crystal, case, method, mean Ta–O(carbonyl) bond length [Å], mean Ta–oxo bond distance [Å], average Ta–O(hydroxide) bond length [Å], number of hydrogen bonds donated to outer-sphere water molecules, number of HOH···solute hydrogen bonds from the outer waters
[TaO(C5H7O2)2(OH)](aq), "octahedral, singlet, ligand bound by 4 carbonyl O; ligand, in any protonation state: acetylacetonate", B3LYP-D4/C-PCM with 12 explicit outer waters, 2.101, 1.798, 1.927, 1, 5